ordered Al0.5Ga0.5P (space group P-4m2), P-4m2 chemical order, 67% hetero-pairs by PBE0 (remark: doubtful: it includes the strain energy of another functional's geometry) → relative energy taking the P-4m2 atomic ordering with 22% unlike-species pairs as zero 1.540 meV atom⁻¹